crystal; case; functional; remark; result
bare TiN(100); "reaction RuO4 → RuO3* + O* at a full inhibitor layer of butanal (bound by butanal → C4H7O* + ½ H2; 5.6 per nm²), 1.78 nm² cell, gas at 10 Pa"; transition-state theory on r2SCAN+rVV10; "not checked against measurements; a higher saddle may lie on the way; each molecule is taken to wait as the bound ion; from a constrained structure, not a true saddle; its electronic state is in doubt; the inhibitors move aside, over an unknown barrier; the top may be a constrained point on the way into the layer; with estimated vibrations"; log10 of the reaction probability per collision (250 °C) -2.0
O vacancy near where Al2O3 meets the (0001) face of 4H-SiC; 1.8 Å into the amorphous Al2O3 from interface 2, the C face, (000-1), of 4H-SiC against Al2O3, at a site bonded to 3 Al, Fermi level at the VBM of 4H-SiC, against O2 molecules; hybrid DFT (HSE06); "one site in one model; includes a wider rearrangement of the stack; not converged with the cell's size; a lower structure may be missing; not checked against measurements"; formation energy (charge +2) 3.97 eV
Cu at the coincidence interface of Ir(111) with Ta-terminated WC-type TaN(0001); substituting on the most open Ir site, one solute atom per 1.02 nm², matched at 16:13 surface cells, rotated by 13.9°, TaN strained by 2.7% and 2.7%; DFT (r2SCAN); "not checked against measurements; an idealized interface, with no sites tried inside the TaN"; segregation energy from a substitutional site in bulk Ir (negative if bound) -0.03 eV
orthorhombic ZrPbO3; Mg_Pb, Wyckoff site 4g, coordinated by 4 O atoms, average bond length 2.50 Å; r2SCAN with HSE06 band edges; "the carriers may be the host's own; may be too deep; the host's gap is unsure; the carriers probably lie mostly on the host's atoms"; "transition level above valence band (0/-2) 3.54 eV; transition level below conduction band (0/-2) 0.31 eV"